perovskite SrTiO3 with 1 Hf for Ti in 4 formula units, (001) film at +3% biaxial strain, space group P2 by LDA (remark: not checked against measurements; for one orientation of the dopants; its symmetry isn't settled) → strain energy relative to the unstrained cell 94.8 meV per formula unit, mean biaxial stress (negative if compressive) 6.7 GPa
r-TiO₂ (rutile phase), (110) film at -3% biaxial strain, space group Imma by PBEsol (remark: not checked against measurements; functionals give different space groups) → strain energy relative to the unstrained cell 104.0 meV per formula unit, mean biaxial stress (negative if compressive) -18.1 GPa
rutile TiO₂ with 2 Ti replaced by Al and 1 oxygen vacancy in a supercell of 8 formula units, lowest arrangement found, (101) film at +1% biaxial strain, space group P1 by r2SCAN+rVV10 (remark: not checked against measurements) → strain energy relative to the unstrained cell 6.5 meV per formula unit, mean biaxial stress (negative if compressive) 3.2 GPa
Zr-doped SrTiO₃ perovskite (1 Zr replacing Ti per 4 f.u.), (001) film at +3% biaxial strain, space group P1 by PBEsol (remark: not checked against measurements; for one orientation of the dopants) → strain energy relative to the unstrained cell 81.6 meV per formula unit, mean biaxial stress (negative if compressive) 5.6 GPa
perovskite SrTiO3 with 1 Zr for Ti in 4 formula units, (110) film clamped to the lattice of SrRuO3, space group P1 by r2SCAN+rVV10 (remark: not checked against measurements; for one orientation of the dopants) → strain energy relative to the unstrained cell 25.4 meV per formula unit, mean biaxial stress (negative if compressive) -4.2 GPa, misfit strain u_m (biaxial, u_m > 0 for tension) -1.09 %
Ruddlesden-Popper phase Ba₂ZrO₄, (001) film at +2% biaxial strain, space group P42/ncm by PBEsol (remark: not checked against measurements) → strain energy relative to the unstrained cell 57.9 meV per formula unit, mean biaxial stress (negative if compressive) 3.8 GPa
perovskite-structured SrTiO₃, (110) film at -0.5% biaxial strain, space group P1 by PBEsol (remark: not checked against measurements; its symmetry isn't settled) → strain energy relative to the unstrained cell 1.9 meV per formula unit, mean biaxial stress (negative if compressive) -1.2 GPa
perovskite LaScO3, (110) film at +2% biaxial strain, space group Pnma by LDA (remark: not checked against measurements) → strain energy relative to the unstrained cell 29.8 meV per formula unit, mean biaxial stress (negative if compressive) 4.1 GPa
perovskite-structured BaSnO₃, (110) film at -2% biaxial strain, space group Cmmm by r2SCAN+rVV10 (remark: not checked against measurements; functionals give different space groups) → strain energy relative to the unstrained cell 62.9 meV per formula unit, mean biaxial stress (negative if compressive) -7.4 GPa
cell of 16 MgO formula units in the NaCl structure with 4 Be substituting for Mg, one quasi-random cell, (001) film at -2% biaxial strain, space group P1 by LDA (remark: not checked against measurements) → strain energy relative to the unstrained cell 12.7 meV per formula unit, mean biaxial stress (negative if compressive) -6.0 GPa
Ca-doped SrTiO₃ perovskite (4 Ca replacing Sr per 8 f.u.), one quasi-random cell, (001) film at 0% biaxial strain, space group Pm by PBEsol (remark: not checked against measurements; the perovskite cell's tilts and polarity may come from its cation order; for one orientation of the dopants) → strain energy relative to the unstrained cell 4.6 meV per formula unit
rutile-type TiO₂ with 1 Ge substituted for Ti per 8 formula units, (110) film at -2% biaxial strain, space group C2/m by PBEsol (remark: not checked against measurements; for one orientation of the dopants) → strain energy relative to the unstrained cell 45.7 meV per formula unit, mean biaxial stress (negative if compressive) -12.1 GPa
perovskite PbTiO3, (001) film at -3% biaxial strain, space group P4mm by LDA (remark: not checked against measurements; functionals give different forms of the perovskite cell) → strain energy relative to the unstrained cell 14.2 meV per formula unit, mean biaxial stress (negative if compressive) -2.4 GPa
Ruddlesden-Popper phase Ba₃Zr₂O₇, (001) film at 0% biaxial strain, space group Cmcm by PBEsol (remark: not checked against measurements; functionals give different space groups) → strain energy relative to the unstrained cell 0.1 meV per formula unit, mean biaxial stress (negative if compressive) 0.0 GPa
perovskite LaAlO3, (111) film at -2% biaxial strain, space group C2/m by PBEsol (remark: not checked against measurements) → strain energy relative to the unstrained cell 59.0 meV per formula unit, mean biaxial stress (negative if compressive) -9.4 GPa
perovskite-structured CaTiO₃, (111) film at +2% biaxial strain, space group Pc by LDA (remark: not checked against measurements) → strain energy relative to the unstrained cell 39.0 meV per formula unit, mean biaxial stress (negative if compressive) 5.8 GPa
perovskite-structured BaTiO₃, (001) film clamped to the lattice of SrVO3, space group P4mm by LDA (remark: not checked against measurements) → strain energy relative to the unstrained cell 204.8 meV per formula unit, mean biaxial stress (negative if compressive) -12.6 GPa, misfit strain u_m (biaxial, u_m > 0 for tension) -4.35 %
rutile TiO₂ with 2 Ti replaced by Al and 1 oxygen vacancy in a supercell of 16 formula units, lowest arrangement found, (001) film clamped to the lattice of RuO2, space group Cm by PBEsol (remark: not checked against measurements; the rutile cell can't hold a distortion that may lower it) → strain energy relative to the unstrained cell 38.4 meV per formula unit, mean biaxial stress (negative if compressive) -8.3 GPa, misfit strain u_m (biaxial, u_m > 0 for tension) -2.48 %
Ruddlesden-Popper phase Sr₃Ti₂O₇, (001) film clamped to the lattice of SrVO3, space group Ccce by LDA (remark: not checked against measurements) → strain energy relative to the unstrained cell 113.4 meV per formula unit, mean biaxial stress (negative if compressive) -5.9 GPa, misfit strain u_m (biaxial, u_m > 0 for tension) -1.91 %